Q: What does rev-vdW-DF2 give for the reaction HCOOH* → CHOH* + O* on Rh(111) precovered with 3.0 PF3 per nm² (1.01 nm² cell) (remark: this method missed its lab check on clean surfaces' barriers; the barrier may be too high, as the path starts above the reactants' lowest state; the clean surface's value is doubtful)?
A: The transition-state destabilisation relative to the clean surface, both energies referenced to the gas (positive = less stable) is -0.07 eV.